{"formula": "CoNiCu₄ intermetallic", "sg": "No. 123", "xc": "PBEsol+SOC", "magnetization M [μ_B/atom]": 0.3}
{"formula": "Mn₂SiSe₄", "sg": "No. 65", "xc": "GGA-PBEsol", "magnetization M [μ_B/atom]": 0.0}